formula, space group, functional, remark, lowest plasmon excitation energy (polarization-averaged or polarized along the best-conducting direction) [eV]
A15 Mo3Sn, -, "r2SCAN, for the best-conducting or the mean polarisation", above a zero of ε1 at 1.19 eV that is too damped to count, 21.16
In5Bi3, "I4/mcm, #140", "r2SCAN, for the best-conducting or the mean polarisation", -, 11.75
CaY2O2, "I4/mmm, #139", "r2SCAN+rVV10, for the best-conducting or the mean polarisation", -, 2.71
Ta3B2, "P4/mbm, #127", "r2SCAN, for the best-conducting or the mean polarisation", above a zero of ε1 at 1.49 eV that is too damped to count, 23.12